Formula & Case & Functional & Remark & Segregation energy E_seg relative to the centre of the film (negative if favourable) [eV per La] \\
\hline
substrate-free Hf₀.₅Zr₀.₅O₂ film with a thickness of 6 cation layers, cut parallel to the (001) plane of the polar Pca21 crystal & polar axis c, Hf and Zr in alternate planes, 1×2 cell, with 2 × (OH⁻ added on the positive face and H⁺ added on the negative face), doped with 1 La for Hf and 1 F for O per 53 Å² cell, dopants in the outermost cation layer at the polarization's negative face & one-shot HSE06 on r²SCAN+rVV10 orbitals and geometries & the same calculation in r2SCAN+rVV10 missed its lab check; includes a lasting rearrangement of the host with the dopants in the middle; includes a rearrangement of a face with the dopants in the middle & -1.847 \\